First-principles data

Crystal & Symmetry & System & Theory & Remark & Result \\
\hline
B$_2$NAs & C2/m, no. 12 & C$_{N}$, 12.5% C-doped & DFT (PBE) & - & DOS within ~0.4 eV of E$_F$ 0.155 states/eV per atom \\
AlInPAs & R3m, no. 160 & - & DFT (PBE) & - & computed E$_g$ 0.82 eV \\
SiSn & P3m1 & Mg substituting for Si (site 1 of 6), 16.7% Mg & DFT-LDA & - & DOS within ~0.4 eV of E$_F$ 0.199 states/eV per atom \\
Cd2As3I & C2/c & (001) surface, 7.8 Å film & DFT (PBEsol) & - & EA 4.40 eV \\
HgCdSeTe(11$\bar{2}$0) slab & R3m, no. 160 & 4.5 Å thick layer & HSE06+D3(BJ) & - & VBM depth below vacuum 5.80 eV \\
GaCo$_3$Fe$_2$ & P4/mmm, no. 123 & - & DFT (PBE) & - & average volume per atom 11.7 A^3/atom \\
WMoIn$_{2}$As$_{2}$ (tungsten molybdenum indium arsenide) & C2/m & (100) surface, film thickness 9.3 Å & DFT (PBEsol) & - & average distance from each atom to its closest neighbor 2.660 Å; height difference between the highest and lowest nuclei in the film 10.34 Å; closest atom–atom distance 2.581 Å \\
NbTaC$_2$ & P$\bar{6}$m2, no. 187 & - & MACE-MPA-0 (machine-learned potential) & - & average volume per atom 13.1 A^3/atom \\
Sn$_2$Rh$_3$La$_3$Sb & Amm2, no. 38 & - & MACE-MPA-0 (machine-learned potential) & - & B$_0$ 91 GPa \\
Ni2GeSi & Pmn21 & (100) surface, 10.1 Å film & DFT (PBEsol) & - & average distance from each atom to its closest neighbor 2.280 Å; height difference between the highest and lowest nuclei in the film 8.584 Å; closest atom–atom distance 2.228 Å \\
HfZrWMo3 & R3m & Fe substituting for Mo, 1 in 12 & RPBE & doubtful & maximum spin magnetic moment on a single atom 1.257 μ_B \\
δ-TiN(001) slab & - & 14.9 Å thick layer & rev-vdW-DF2 & - & DOS within ~0.2 eV of E$_F$ 0.467 states/eV per atom \\